Calculated properties

## TaIr3(0001) surface [R-3m], 4.5 Å thick
DFT-LDA results
remark: doubtful: it includes the strain energy of another functional's geometry
surface energy: 3.4 J/m²

## cadmium stannate(010) surface [Pbam], 9.9 Å thick
vdW-DF3-opt2 results
remark: doubtful: it includes the strain energy of another functional's geometry
surface energy: 1.1 J/m²

## AuAlS2(101) surface [P4_2/m], 8.3 Å thick
MACE-MPA-0 (machine-learned potential) results
surface energy: 0.3 J/m²

## ZrRh5In4(110) surface [P4/mmm], 9.2 Å thick
GGA-PBEsol results
surface energy: 1.3 J/m²